First-principles data

Within PW91, a sheet of SnS2 is found to have an electron effective mass of 0.39 m_e.